DFT results

Be4 Cd1 Se8 Zn3 [P3m1] was studied in DFT (PBEsol), where its long-wavelength refractive index n∞ averaged over polarisation directions equals 2.593.